DFT results

## LaY3Ni14 in R3m
r2SCAN+rVV10 results
remark: doubtful: it includes the strain energy of another functional's geometry
excess enthalpy over a mechanical mixture of R-3m Y2Ni7 and R-3m La2Ni7: 8.364 meV/atom